First-principles data

1. β-gallium sesquioxide (space group C2/m), substitutional yttrium on the gallium site (Y_Ga), charge state 0, at the Ga site coordinated by 6 O at 1.94–2.07 Å: r2SCAN (remark: such values missed their lab check, which had only other elements) initial-state Ga 2p BE shift vs. the perfect crystal (avg. of 2 atoms, 3.1 Å from defect center) -0.04 eV, gallium 2p initial-state chemical shift in binding energy, referenced to the perfect lattice and averaged over the 2 atoms in the lower-valued of 2 distinct sets lying 3.3 Å from the centre of the defect -0.02 eV, mean Ga 2p BE shift vs. defect-free bulk in the initial-state approximation (2 atoms 3.3 Å from the defect centre, higher-valued of 2 groups at this distance) 0.06 eV, initial-state Ga 2p BE shift vs. the perfect crystal (avg. of 2 atoms, 3.4 Å from defect center) -0.01 eV, Ga 2p binding energy shift relative to defect-free bulk in the initial-state approximation (single atom 4.5 Å from the defect centre) 0.13 eV